Relaxed structures from a DFT study of In on Ga's site at the Ga core of the Lomer edge dislocation in GaP (F-43m)

They can include metastable forms and reference structures, such as a clean host or a free molecule. Learned potentials proposed many of the starting structures, and made any amorphous part.

The defect in the dipole's cell (Ga279InP280, charge +2), relaxed in r2SCAN:
560
Lattice="19.1433 -19.3605 -1.9294 19.1434 19.3605 1.9258 0 0 15.4207" pbc="T T T"
Ga 19.167 -17.299 -0.002
P 17.364 -15.866 -0.003
P 21.182 -15.915 -0.002
Ga 19.658 -11.771 -0.002
Ga 23.493 -11.796 0
Ga 15.911 -11.674 -0.001
Ga 12.147 -11.511 -0.001
P 21.592 -10.386 -0.002
P 25.485 -10.442 0.001
P 10.207 -10.259 0
P 14.079 -10.265 0
P 17.821 -10.337 -0.002
Ga 8.29 -6.431 0.001
Ga 12.123 -6.43 0.002
Ga 15.887 -6.321 -0.001
Ga 19.605 -6.228 -0.001
Ga 23.455 -6.206 -0.003
Ga 27.381 -6.12 -0.003
Ga 31.322 -6.12 -0.003
P 10.206 -5.173 0.007
P 6.457 -5.034 0.013
P 13.959 -5.038 0.01
P 17.666 -4.848 0.002
P 21.473 -4.827 -0.002
P 25.357 -4.767 -0.003
P 33.346 -4.767 -0.003
P 29.351 -4.652 -0.003
Ga 5.305 -0.784 0.014
Ga 15.134 -0.806 0.028
Ga 1.458 -0.713 0.002
Ga 18.962 -0.714 0
Ga 22.839 -0.67 -0.002
Ga 35.866 -0.669 -0.004
Ga 26.786 -0.574 -0.003
Ga 31.918 -0.574 -0.004
Ga 11.422 -1.168 0.076
Ga 9.004 -1.141 0.054
P 13.037 0.464 0.101
P 18.786 -18.644 1.925
Ga 17.584 -14.508 1.925
Ga 21.397 -14.548 1.925
P 23.406 -13.196 1.925
P 19.543 -13.138 1.925
P 15.837 -12.996 1.926
Ga 10.207 -8.972 1.927
Ga 14.072 -8.974 1.926
Ga 17.829 -9 1.926
Ga 21.604 -8.998 1.926
Ga 25.484 -9.012 1.927
Ga 29.351 -9.021 1.924
P 8.271 -7.712 1.929
P 12.142 -7.712 1.929
P 15.949 -7.629 1.927
P 19.694 -7.593 1.926
P 23.53 -7.607 1.926
P 27.418 -7.556 1.925
Ga 10.197 -3.897 1.941
Ga 6.565 -3.711 1.933
Ga 13.855 -3.723 1.934
Ga 17.486 -3.495 1.932
Ga 21.295 -3.452 1.925
Ga 25.228 -3.37 1.925
Ga 33.476 -3.37 1.924
Ga 29.352 -3.22 1.924
P 11.96 -2.463 1.949
P 8.45 -2.433 1.935
P 4.91 -2.126 1.931
P 15.516 -2.144 1.942
P 19.292 -2.065 1.926
P 23.149 -2.031 1.925
P 35.555 -2.03 1.924
P 27.155 -1.925 1.924
P 31.549 -1.925 1.924
Ga 7.861 1.858 1.94
Ga 3.882 2.022 1.93
Ga 16.535 2.021 1.928
Ga 20.393 2.061 1.926
Ga 24.176 2.119 1.925
Ga 34.526 2.119 1.923
Ga 27.701 2.575 1.924
Ga 31.001 2.575 1.924
P 10.205 2.999 1.927
P 5.988 3.34 1.928
P 14.429 3.341 1.927
P 18.377 3.446 1.926
P 22.195 3.494 1.925
P 25.758 3.772 1.924
P 32.944 3.771 1.924
P 29.351 4.121 1.924
Ga 8.26 7.445 1.936
Ga 12.145 7.431 1.927
Ga 16.069 7.572 1.932
Ga 19.901 7.592 1.926
Ga 23.646 7.687 1.926
Ga 27.41 7.849 1.925
P 10.206 8.894 1.927
P 14.066 8.912 1.926
P 17.969 8.981 1.929
P 21.738 9.026 1.926
P 25.478 9.095 1.927
Ga 23.673 13.043 1.927
Ga 19.956 13.136 1.927
Ga 16.104 13.154 1.926
P 18.086 14.535 1.926
P 21.895 14.518 1.929
Ga 12.568 1.845 1.968
Ga 19.168 -17.298 3.852
P 17.365 -15.866 3.852
P 21.184 -15.915 3.852
Ga 19.66 -11.772 3.852
Ga 23.497 -11.799 3.851
Ga 15.911 -11.674 3.853
Ga 12.147 -11.512 3.853
P 21.595 -10.388 3.852
P 25.492 -10.448 3.851
P 10.207 -10.261 3.853
P 14.078 -10.265 3.852
P 17.822 -10.339 3.852
Ga 8.285 -6.426 3.856
Ga 12.122 -6.423 3.854
Ga 15.881 -6.316 3.854
Ga 19.604 -6.227 3.854
Ga 23.454 -6.203 3.852
Ga 27.381 -6.119 3.852
Ga 31.322 -6.119 3.851
P 10.201 -5.179 3.859
P 6.458 -5.025 3.854
P 13.959 -5.034 3.856
P 17.666 -4.849 3.856
P 21.472 -4.826 3.853
P 25.357 -4.767 3.852
P 33.346 -4.766 3.852
P 29.352 -4.651 3.852
Ga 8.999 -1.176 3.853
Ga 11.42 -1.182 3.854
Ga 5.318 -0.781 3.854
Ga 15.104 -0.787 3.857
Ga 1.462 -0.711 3.854
Ga 18.954 -0.713 3.853
Ga 22.835 -0.669 3.852
Ga 35.867 -0.668 3.851
Ga 26.785 -0.574 3.852
Ga 31.918 -0.574 3.851
P 7.426 0.522 3.853
P 12.994 0.514 3.872
P 3.516 0.672 3.855
P 16.9 0.671 3.853
P 20.773 0.716 3.853
P 24.659 0.787 3.853
P 34.044 0.788 3.851
P 28.231 1.296 3.852
P 30.47 1.296 3.852
Ga 10.207 4.475 3.853
Ga 6.153 4.73 3.854
Ga 14.265 4.73 3.853
Ga 18.162 4.814 3.853
Ga 21.974 4.852 3.853
Ga 25.658 5.091 3.852
Ga 33.043 5.091 3.851
Ga 29.351 5.365 3.852
P 8.246 5.984 3.853
P 12.168 5.981 3.853
P 16.153 6.167 3.853
P 20.016 6.224 3.853
P 23.72 6.365 3.852
P 27.417 6.57 3.852
P 31.284 6.57 3.851
Ga 14.071 10.344 3.853
Ga 17.958 10.367 3.856
Ga 21.73 10.363 3.853
Ga 25.484 10.386 3.852
P 23.61 11.735 3.855
P 12.141 11.805 3.854
P 16.027 11.752 3.854
P 19.867 11.773 3.855
Ga 18.265 15.909 3.854
Ga 22.081 15.877 3.855
P 20.268 17.298 3.854
P 18.785 -18.644 5.78
Ga 17.585 -14.507 5.78
Ga 21.397 -14.547 5.778
P 23.407 -13.197 5.779
P 19.543 -13.138 5.78
P 15.837 -12.996 5.78
Ga 10.206 -8.975 5.779
Ga 14.073 -8.976 5.78
Ga 17.831 -9.003 5.78
Ga 21.605 -8.999 5.779
Ga 25.485 -9.013 5.776
Ga 29.351 -9.021 5.777
P 8.267 -7.719 5.778
P 12.142 -7.715 5.777
P 15.951 -7.634 5.778
P 19.695 -7.596 5.779
P 23.531 -7.608 5.778
P 27.418 -7.556 5.779
Ga 10.203 -3.887 5.774
Ga 6.566 -3.712 5.776
Ga 13.851 -3.717 5.774
Ga 17.481 -3.49 5.778
Ga 21.293 -3.452 5.78
Ga 25.227 -3.37 5.779
Ga 33.476 -3.37 5.779
Ga 29.352 -3.22 5.779
P 8.45 -2.432 5.773
P 11.964 -2.442 5.77
P 4.912 -2.126 5.778
P 15.507 -2.134 5.777
P 19.29 -2.064 5.78
P 23.147 -2.03 5.78
P 35.555 -2.03 5.779
P 27.154 -1.925 5.78
P 31.549 -1.925 5.779
Ga 7.863 1.856 5.768
Ga 12.552 1.856 5.768
Ga 3.885 2.023 5.778
Ga 16.531 2.022 5.777
Ga 20.39 2.061 5.779
Ga 24.175 2.119 5.78
Ga 34.527 2.119 5.778
Ga 27.701 2.576 5.779
Ga 31.001 2.575 5.779
P 10.207 3 5.777
P 5.991 3.34 5.78
P 14.424 3.34 5.779
P 18.374 3.446 5.78
P 22.193 3.494 5.78
P 25.757 3.772 5.78
P 32.944 3.771 5.779
P 29.351 4.121 5.779
Ga 8.269 7.433 5.778
Ga 12.146 7.432 5.778
Ga 16.063 7.563 5.78
Ga 19.9 7.591 5.78
Ga 23.645 7.687 5.779
Ga 27.41 7.849 5.779
P 10.208 8.893 5.78
P 14.066 8.911 5.78
P 17.964 8.975 5.781
P 21.737 9.025 5.78
P 25.478 9.095 5.778
Ga 19.96 13.141 5.781
Ga 23.68 13.051 5.78
Ga 16.104 13.155 5.781
P 18.087 14.536 5.781
P 21.898 14.522 5.781
Ga 11.418 -1.15 7.649
Ga 19.168 -17.299 7.706
P 17.365 -15.866 7.707
P 21.185 -15.915 7.707
Ga 19.659 -11.771 7.707
Ga 23.494 -11.798 7.705
Ga 15.912 -11.675 7.708
Ga 12.147 -11.512 7.708
P 21.594 -10.387 7.707
P 25.486 -10.443 7.703
P 10.207 -10.26 7.708
P 14.079 -10.266 7.707
P 17.821 -10.338 7.708
Ga 8.284 -6.438 7.702
Ga 12.122 -6.433 7.704
Ga 15.889 -6.325 7.704
Ga 19.607 -6.23 7.705
Ga 23.456 -6.206 7.706
Ga 27.381 -6.12 7.706
Ga 31.321 -6.12 7.706
P 10.2 -5.183 7.693
P 6.457 -5.034 7.696
P 13.961 -5.045 7.69
P 17.668 -4.851 7.701
P 21.473 -4.827 7.706
P 25.357 -4.767 7.706
P 33.345 -4.767 7.706
P 29.351 -4.652 7.706
Ga 9.001 -1.143 7.654
Ga 5.309 -0.783 7.697
Ga 15.114 -0.79 7.693
Ga 1.46 -0.712 7.707
Ga 18.957 -0.715 7.706
Ga 22.836 -0.669 7.707
Ga 35.867 -0.668 7.706
Ga 26.785 -0.574 7.707
Ga 31.918 -0.574 7.707
P 7.416 0.528 7.697
P 13.005 0.52 7.677
P 3.515 0.674 7.707
P 16.902 0.673 7.705
P 20.774 0.716 7.707
P 24.659 0.787 7.708
P 34.044 0.788 7.706
P 28.231 1.296 7.707
P 30.471 1.296 7.707
Ga 10.207 4.484 7.692
Ga 6.155 4.73 7.704
Ga 14.262 4.73 7.703
Ga 18.161 4.815 7.706
Ga 21.974 4.853 7.707
Ga 25.658 5.091 7.707
Ga 33.043 5.091 7.706
Ga 29.351 5.366 7.707
P 8.246 5.986 7.706
P 12.168 5.983 7.706
P 16.152 6.166 7.708
P 20.015 6.224 7.708
P 23.72 6.365 7.707
P 27.417 6.57 7.707
P 31.284 6.571 7.706
Ga 14.071 10.344 7.707
Ga 17.957 10.367 7.706
Ga 21.729 10.363 7.707
Ga 25.48 10.382 7.707
P 23.609 11.734 7.705
P 12.141 11.804 7.708
P 16.026 11.751 7.708
P 19.867 11.772 7.706
Ga 18.266 15.909 7.708
Ga 22.082 15.878 7.706
P 20.269 17.299 7.707
P 11.946 -2.505 9.534
P 18.78 -18.642 9.635
Ga 17.583 -14.508 9.635
Ga 21.394 -14.547 9.635
P 23.401 -13.195 9.633
P 19.541 -13.137 9.635
P 15.836 -12.995 9.636
Ga 10.207 -8.977 9.636
Ga 14.076 -8.98 9.634
Ga 17.831 -9.002 9.636
Ga 21.604 -8.999 9.635
Ga 25.485 -9.014 9.634
Ga 29.35 -9.021 9.634
P 8.268 -7.718 9.632
P 12.144 -7.718 9.631
P 15.95 -7.631 9.635
P 19.694 -7.594 9.635
P 23.531 -7.608 9.634
P 27.418 -7.556 9.634
Ga 10.197 -3.965 9.646
Ga 13.889 -3.759 9.618
Ga 6.535 -3.746 9.625
Ga 17.494 -3.504 9.628
Ga 21.297 -3.455 9.634
Ga 25.229 -3.371 9.634
Ga 33.475 -3.371 9.634
Ga 29.352 -3.221 9.634
P 8.468 -2.471 9.559
P 4.908 -2.132 9.624
P 15.517 -2.146 9.615
P 19.292 -2.066 9.633
P 23.149 -2.031 9.634
P 35.555 -2.03 9.633
P 27.155 -1.925 9.634
P 31.549 -1.925 9.634
Ga 7.881 1.871 9.591
Ga 12.549 1.854 9.563
Ga 3.886 2.024 9.627
Ga 16.531 2.023 9.626
Ga 20.392 2.061 9.634
Ga 24.176 2.119 9.635
Ga 34.527 2.119 9.633
Ga 27.701 2.576 9.634
Ga 31.001 2.575 9.634
P 10.207 3.012 9.627
P 5.998 3.341 9.635
P 14.418 3.341 9.635
P 18.374 3.447 9.635
P 22.193 3.494 9.635
P 25.757 3.772 9.635
P 32.944 3.772 9.634
P 29.351 4.122 9.634
Ga 8.262 7.445 9.626
Ga 12.143 7.431 9.634
Ga 16.068 7.572 9.629
Ga 19.9 7.592 9.635
Ga 23.645 7.686 9.635
Ga 27.41 7.849 9.634
P 10.207 8.894 9.635
P 14.065 8.911 9.635
P 17.968 8.981 9.632
P 21.738 9.026 9.635
P 25.477 9.094 9.634
Ga 23.673 13.043 9.634
Ga 19.956 13.136 9.634
Ga 16.103 13.154 9.636
P 18.086 14.535 9.635
P 21.895 14.518 9.631
Ga 12.002 -1.459 11.537
P 13.055 0.524 11.477
Ga 10.17 4.514 11.542
Ga 19.161 -17.299 11.565
P 17.361 -15.866 11.563
P 21.173 -15.913 11.563
Ga 19.659 -11.772 11.563
Ga 23.494 -11.798 11.563
Ga 15.911 -11.674 11.563
Ga 12.148 -11.512 11.564
P 21.593 -10.387 11.562
P 25.487 -10.445 11.562
P 10.207 -10.26 11.564
P 14.079 -10.265 11.563
P 17.821 -10.338 11.563
Ga 8.274 -6.45 11.566
Ga 12.14 -6.449 11.563
Ga 15.889 -6.322 11.563
Ga 19.606 -6.229 11.563
Ga 23.456 -6.206 11.562
Ga 27.381 -6.12 11.562
Ga 31.321 -6.121 11.562
P 10.206 -5.212 11.565
P 6.46 -5.029 11.565
P 13.958 -5.034 11.563
P 17.666 -4.847 11.563
P 21.473 -4.827 11.563
P 25.357 -4.767 11.562
P 33.346 -4.768 11.562
P 29.351 -4.652 11.562
Ga 8.423 -1.42 11.568
Ga 5.236 -0.812 11.563
Ga 15.199 -0.827 11.551
Ga 1.446 -0.718 11.565
Ga 18.974 -0.72 11.563
Ga 22.841 -0.67 11.562
Ga 35.864 -0.669 11.561
Ga 26.787 -0.575 11.562
Ga 31.917 -0.574 11.562
P 7.4 0.587 11.562
P 3.496 0.688 11.564
P 16.927 0.685 11.562
P 20.782 0.717 11.562
P 24.662 0.787 11.563
P 34.043 0.788 11.561
P 28.232 1.297 11.562
P 30.471 1.296 11.562
Ga 6.146 4.734 11.56
Ga 14.274 4.747 11.556
Ga 18.164 4.815 11.562
Ga 21.975 4.853 11.563
Ga 25.658 5.091 11.562
Ga 33.043 5.091 11.562
Ga 29.351 5.366 11.562
P 8.227 6.006 11.554
P 12.162 5.981 11.565
P 16.16 6.179 11.553
P 20.017 6.225 11.562
P 23.721 6.365 11.562
P 27.417 6.571 11.562
P 31.284 6.571 11.562
Ga 14.071 10.342 11.563
Ga 17.956 10.365 11.563
Ga 21.728 10.362 11.563
Ga 25.48 10.38 11.561
P 23.61 11.734 11.562
P 12.14 11.803 11.563
P 16.026 11.751 11.563
P 19.866 11.771 11.562
Ga 18.264 15.906 11.563
Ga 22.072 15.866 11.559
P 20.269 17.297 11.561
P 18.783 -18.644 13.491
Ga 17.582 -14.507 13.491
Ga 21.392 -14.547 13.493
P 23.399 -13.192 13.492
P 19.54 -13.136 13.491
P 15.835 -12.995 13.491
Ga 10.207 -8.977 13.492
Ga 14.076 -8.98 13.493
Ga 17.831 -9.002 13.491
Ga 21.604 -8.998 13.49
Ga 25.485 -9.014 13.491
Ga 29.35 -9.021 13.491
P 8.268 -7.719 13.497
P 12.145 -7.717 13.496
P 15.95 -7.63 13.491
P 19.694 -7.593 13.491
P 23.531 -7.608 13.49
P 27.417 -7.556 13.49
Ga 10.21 -3.948 13.475
Ga 6.534 -3.746 13.506
Ga 13.884 -3.749 13.502
Ga 17.49 -3.499 13.495
Ga 21.296 -3.455 13.491
Ga 25.228 -3.371 13.49
Ga 33.475 -3.371 13.49
Ga 29.352 -3.221 13.49
P 4.909 -2.131 13.505
P 15.513 -2.137 13.503
P 19.293 -2.065 13.493
P 23.149 -2.031 13.49
P 35.555 -2.03 13.489
P 27.155 -1.925 13.49
P 31.549 -1.925 13.489
Ga 7.818 1.876 13.537
In 12.427 1.901 13.538
Ga 3.869 2.026 13.502
Ga 16.553 2.026 13.5
Ga 20.402 2.061 13.492
Ga 24.18 2.118 13.491
Ga 34.524 2.119 13.489
Ga 27.702 2.575 13.49
Ga 31.001 2.575 13.49
P 10.049 3.09 13.498
P 5.961 3.352 13.493
P 14.499 3.397 13.49
P 18.392 3.449 13.491
P 22.201 3.495 13.491
P 25.76 3.772 13.49
P 32.943 3.772 13.489
P 29.352 4.122 13.49
Ga 8.264 7.442 13.494
Ga 12.141 7.432 13.493
Ga 16.064 7.565 13.491
Ga 19.9 7.591 13.491
Ga 23.645 7.686 13.49
Ga 27.409 7.848 13.49
P 10.206 8.895 13.492
P 14.064 8.91 13.491
P 17.965 8.977 13.491
P 21.737 9.025 13.49
P 25.478 9.095 13.491
Ga 23.672 13.043 13.491
Ga 19.956 13.135 13.491
Ga 16.103 13.153 13.491
P 18.087 14.535 13.491
P 21.896 14.519 13.491
P 8.468 -2.471 13.574
P 11.952 -2.47 13.567
P 7.409 0.526 15.434
P 3.511 0.673 15.423
P 16.911 0.671 15.421
P 20.779 0.715 15.419
P 24.661 0.787 15.418
P 34.043 0.788 15.417
P 28.231 1.296 15.417
P 30.471 1.296 15.417
Ga 6.142 4.734 15.429
Ga 14.278 4.746 15.429
Ga 18.165 4.816 15.421
Ga 21.976 4.853 15.419
Ga 25.659 5.091 15.418
Ga 33.042 5.091 15.417
Ga 29.351 5.366 15.417
P 8.225 6.006 15.431
P 12.164 5.98 15.419
P 16.162 6.18 15.428
P 20.018 6.226 15.419
P 23.722 6.366 15.418
P 27.418 6.571 15.418
P 31.284 6.571 15.417
Ga 14.071 10.343 15.419
Ga 17.956 10.365 15.419
Ga 21.728 10.362 15.418
Ga 25.48 10.38 15.42
P 23.61 11.734 15.419
P 12.14 11.803 15.419
P 16.026 11.751 15.419
P 19.866 11.771 15.419
Ga 18.264 15.906 15.419
Ga 22.073 15.866 15.422
P 20.269 17.297 15.42
Ga 10.17 4.514 15.455
